First-principles data

| Formula | Symmetry | System | Method | Result | lab value |
|---|---|---|---|---|---|
| LiSbP2Se6 | P-31c, trigonal | - | r2SCAN+rVV10 | calculated density 4.41 g cm⁻³; signed distance to the hull of all other phases (positive above) -20 meV/atom; cohesive energy E<sub>c</sub> 3.18 eV atom⁻¹ | - |
| hexagonal WTaTe<sub>4</sub> | P-6m2 | - | rev-vdW-DF2 | calculated density 9.24 g cm⁻³; signed distance to the hull of all other phases (positive above) 40 meV/atom; DOS at the Fermi level 0.69 per eV per atom | - |
| monoclinic Au<sub>3</sub>PtCs<sub>4</sub> | C2/m | - | GGA-PBEsol | calculated density 7.40 g cm⁻³; DOS at the Fermi level 0.36 per eV per atom | - |
| monoclinic Zn<sub>2</sub>S<sub>2</sub>O<sub>4</sub> | P2<sub>1</sub> | - | r2SCAN meta-GGA | calculated density 3.76 g cm⁻³; signed distance to the hull of all other phases (positive above) 57 meV/atom; cohesive energy E<sub>c</sub> 3.89 eV atom⁻¹ | - |
| monoclinic AlCoLi<sub>2</sub>O<sub>4</sub> | C2/m | - | r2SCAN+U | calculated density 4.26 g cm⁻³; signed distance to the hull of all other phases (positive above) -1 meV/atom | - |
| La6PtBr10 | P-1 | - | r2SCAN+rVV10 | calculated density 5.41 g cm⁻³; signed distance to the hull of all other phases (positive above) 19 meV/atom; cohesive energy E<sub>c</sub> 4.71 eV atom⁻¹ | - |
| CsAgP2 | Pcca | - | r2SCAN+rVV10 | calculated density 4.45 g cm⁻³; signed distance to the hull of all other phases (positive above) 134 meV/atom; cohesive energy E<sub>c</sub> 3.06 eV atom⁻¹ | - |
| hexagonal CuCa<sub>2</sub>PS | P6<sub>3</sub>/mmc | - | r2SCAN meta-GGA | calculated density 3.40 g cm⁻³; signed distance to the hull of all other phases (positive above) 6 meV/atom; cohesive energy E<sub>c</sub> 4.46 eV atom⁻¹ | - |
| orthorhombic Pb<sub>2</sub>BaS<sub>3</sub> | Cmcm | - | r2SCAN+rVV10 | calculated density 6.32 g cm⁻³; signed distance to the hull of all other phases (positive above) 14 meV/atom; cohesive energy E<sub>c</sub> 4.19 eV atom⁻¹ | - |
| tetragonal RuMgSc<sub>2</sub> | P4/mmm | - | r2SCAN meta-GGA | calculated density 4.42 g cm⁻³; signed distance to the hull of all other phases (positive above) -19 meV/atom; cohesive energy E<sub>c</sub> 4.44 eV atom⁻¹; DOS at the Fermi level 0.41 per eV per atom | - |
| tetragonal Zn<sub>4</sub>Sr | I4/mmm | - | r2SCAN meta-GGA | calculated density 5.79 g cm⁻³; signed distance to the hull of all other phases (positive above) 18 meV/atom; cohesive energy E<sub>c</sub> 1.78 eV atom⁻¹; DOS at the Fermi level 0.48 per eV per atom | - |
| Zr2RuPt | Fm-3m | - | r2SCAN meta-GGA | calculated density 11.03 g cm⁻³; signed distance to the hull of all other phases (positive above) 193 meV/atom; cohesive energy E<sub>c</sub> 6.61 eV atom⁻¹; DOS at the Fermi level 0.91 per eV per atom | - |
| CuAu-ordered copper indium sulfide | P-4m2 | - | r2SCAN meta-GGA | calculated density 4.73 g cm⁻³; signed distance to the hull of all other phases (positive above) -48 meV/atom | CuInS2 (chalcopyrite, I-42d): density = 4.75 g/cm³ |
| cubic Tl<sub>2</sub>SiF<sub>6</sub> (thallium(I) hexafluorosilicate) | Fm-3m | - | r2SCAN meta-GGA | calculated density 6.08 g cm⁻³; signed distance to the hull of all other phases (positive above) -53 meV/atom; cohesive energy E<sub>c</sub> 4.44 eV atom⁻¹ | density = 5.72 g/cm³ |
| hexagonal Cu<sub>5</sub>Ca | P6/mmm | - | r2SCAN meta-GGA | calculated density 6.72 g cm⁻³; signed distance to the hull of all other phases (positive above) -30 meV/atom; cohesive energy E<sub>c</sub> 3.71 eV atom⁻¹; DOS at the Fermi level 0.38 per eV per atom | - |
| orthorhombic copper germanium selenide | - | - | r2SCAN+rVV10 | calculated density 5.69 g cm⁻³; signed distance to the hull of all other phases (positive above) 13 meV/atom; cohesive energy E<sub>c</sub> 3.69 eV atom⁻¹ | density = 5.57 g/cm³ |
| orthorhombic SrLiP | Pnma | - | r2SCAN+rVV10 | calculated density 3.24 g cm⁻³; signed distance to the hull of all other phases (positive above) -68 meV/atom; cohesive energy E<sub>c</sub> 3.53 eV atom⁻¹ | - |
| BaSnGe3O9 | P-6c2 | - | r2SCAN+rVV10 | calculated density 4.84 g cm⁻³; signed distance to the hull of all other phases (positive above) 24 meV/atom; cohesive energy E<sub>c</sub> 5.24 eV atom⁻¹ | - |
| trigonal CuLi<sub>2</sub>B | P-3m1 | - | GGA-PBE | calculated density 2.87 g cm⁻³; signed distance to the hull of all other phases (positive above) 99 meV/atom; cohesive energy E<sub>c</sub> 3.25 eV atom⁻¹; DOS at the Fermi level 0.26 per eV per atom | - |
| trigonal Ta<sub>2</sub>TiS<sub>6</sub> | P-31m | - | r2SCAN meta-GGA | calculated density 5.44 g cm⁻³; signed distance to the hull of all other phases (positive above) 6 meV/atom; cohesive energy E<sub>c</sub> 5.55 eV atom⁻¹; DOS at the Fermi level 0.43 per eV per atom | - |
| Ni2ZrTe2 | P-3m1 | - | GGA-PBE | calculated density 6.52 g cm⁻³; signed distance to the hull of all other phases (positive above) 43 meV/atom; cohesive energy E<sub>c</sub> 4.61 eV atom⁻¹; DOS at the Fermi level 0.33 per eV per atom | - |
| trigonal Be<sub>3</sub>Cu<sub>2</sub>Os | P-3m1 | - | r2SCAN meta-GGA | calculated density 9.48 g cm⁻³; signed distance to the hull of all other phases (positive above) 109 meV/atom; cohesive energy E<sub>c</sub> 4.66 eV atom⁻¹; DOS at the Fermi level 0.33 per eV per atom | - |
| orthorhombic AlRu<sub>2</sub>B<sub>2</sub> | Cmmm | non-spin-polarized | r2SCAN meta-GGA | calculated density 7.93 g cm⁻³; cohesive energy E<sub>c</sub> 6.09 eV atom⁻¹; DOS at the Fermi level 0.319 per eV per atom | - |
| tetragonal Pt<sub>4</sub>La<sub>3</sub>Ge<sub>16</sub> | I4/mmm | - | r2SCAN meta-GGA | calculated density 8.37 g cm⁻³; cohesive energy E<sub>c</sub> 4.66 eV atom⁻¹; DOS at the Fermi level 0.157 per eV per atom | - |
| NaCd(NO2)3 | R3 | - | r2SCAN meta-GGA | calculated density 3.05 g cm⁻³; signed distance to the hull of all other phases (positive above) 152 meV/atom; cohesive energy E<sub>c</sub> 3.68 eV atom⁻¹ | - |
| YMgCd2 | Fm-3m | - | r2SCAN meta-GGA | calculated density 6.10 g cm⁻³; signed distance to the hull of all other phases (positive above) -44 meV/atom; cohesive energy E<sub>c</sub> 2.34 eV atom⁻¹; DOS at the Fermi level 0.32 per eV per atom | - |
| hexagonal BiPbRh<sub>4</sub> | P-6m2 | - | r2SCAN meta-GGA | calculated density 13.52 g cm⁻³; cohesive energy E<sub>c</sub> 4.43 eV atom⁻¹; DOS at the Fermi level 0.72 per eV per atom | - |
| tetragonal Lu<sub>2</sub>CaSe<sub>4</sub> | I4<sub>1</sub>/amd | - | r2SCAN+rVV10 | calculated density 6.36 g cm⁻³; signed distance to the hull of all other phases (positive above) 63 meV/atom; cohesive energy E<sub>c</sub> 5.27 eV atom⁻¹ | Lu2CaSe4 (rhombohedral): density = 6.1 g/cm³ (X-ray) |
| monoclinic AlNaSeS | C2/c | - | r2SCAN meta-GGA | calculated density 2.90 g cm⁻³; signed distance to the hull of all other phases (positive above) 17 meV/atom; cohesive energy E<sub>c</sub> 3.84 eV atom⁻¹ | - |
| AlB2-type BaGa2 | P6/mmm | - | r2SCAN meta-GGA | calculated density 5.31 g cm⁻³; signed distance to the hull of all other phases (positive above) -52 meV/atom; cohesive energy E<sub>c</sub> 3.15 eV atom⁻¹; DOS at the Fermi level 0.61 per eV per atom | - |
| tetragonal SnZnNa<sub>2</sub>S<sub>4</sub> | I-4 | - | r2SCAN meta-GGA | calculated density 3.03 g cm⁻³; signed distance to the hull of all other phases (positive above) 28 meV/atom; cohesive energy E<sub>c</sub> 3.33 eV atom⁻¹ | - |
| tetragonal NaRbHF | P4/nmm | - | r2SCAN+rVV10 | calculated density 2.84 g cm⁻³; signed distance to the hull of all other phases (positive above) 42 meV/atom; cohesive energy E<sub>c</sub> 2.88 eV atom⁻¹ | - |